Simulation summary

AgNiSbS3 in P2_12_12_1, missing Ag atom, at the chemical potential limit most favorable to the defect | r2SCAN with HSE06 band edges (remark: further charges may be stable) | defect formation energy at the valence band maximum (q = 0) 1.26 eV | defect formation energy at the valence band maximum (q = -1) 1.33 eV
Ba4O3 in P-43m, F on O's site | r2SCAN+rVV10 with HSE06 band edges | number of unpaired electrons (q = +1) 0.00 | number of unpaired electrons (q = 0) 1 | number of unpaired electrons (q = -1) 2
NiPdSi(11-21) in P-62m, terminated by 2 Si, with 2 Pd beneath | r2SCAN meta-GGA | work function Φ 5.05 eV
BiRuSe in P21/c, Ru vacancy, in the growth that favours it most | r2SCAN with HSE06 band edges (remark: further charges may be stable) | defect formation energy at the valence band maximum (q = +2) 1.49 eV | defect formation energy at the valence band maximum (q = +1) 1.21 eV | defect formation energy at the valence band maximum (q = 0) 1.71 eV | defect formation energy at the valence band maximum (q = -1) 2.31 eV | defect formation energy at the valence band maximum (q = -2) 3.01 eV
BaAg2Ge2(1 0 1) in I4/mmm, Ba-terminated, with Ag beneath | r2SCAN meta-GGA | work function Φ 1.66 eV
Cr0.75Fe2.25C in Pnma, random-alloy phase | r2SCAN meta-GGA | energy of mixing 26.9 meV atom⁻¹ | mixing enthalpy interaction parameter 0.191 eV per shared site | net magnetic spin moment μ_spin 1.20 Bohr magnetons per atom | crystal density 7.51 g cm⁻³ | relative volume deviation from Vegard's law 1.2 %
ScTeI in Pmmn | r2SCAN+rVV10 | E_exf 14.8 meV/Å^2 | energy cost per atom of exfoliating a layer 59 meV atom⁻¹ | ionization potential of the 2D sheet 5.49 eV
LaCuSb2 in P4/nmm | r2SCAN+rVV10 | Cu–Sb nearest-neighbor distance 2.65 Å | closest Sb–Sb contact distance 3.09 Å | La–Sb nearest-neighbor distance 3.28 Å